DFT results

Compound; Space group; System; Method; Result; expt.
tetragonal tungsten disilicide; -; (110) slab, 11.3 Å thick film; DFT (LDA); calculated band gap 0.00 eV; WSi2 (hexagonal, P6222): band gap 0.4 eV (film, from temperature dependence of resistivity, resistivity versus temperature)
GeNiPtSi; P2_1/m, No. 11; (010) slab, 7.2 Å thick film; PET-OMat-S (machine-learned potential); surface energy 1.29 J/m2; -